Computed values

Formula & Space group & Functional & K$_0$ [GPa] & measured \\
\hline
NaI & Fm-3m & DFT-PBE & 15 & bulk modulus = 15.1 GPa (NaCl structure, 298 K, adiabatic) \\